DFT results

HISS predicts that Cu3NiAl6 (Amm2) has a density of states within about 0.4 eV of the Fermi level of 0.301 states/eV per atom.